Crystal, Symmetry, System, Method, DFT-MD volume of the crystalline solid at 700 K [Å³/atom]
Ag2MgSiTe4, I-4, "temperature: 700, phases: crystal", r²SCAN+rVV10, 31.23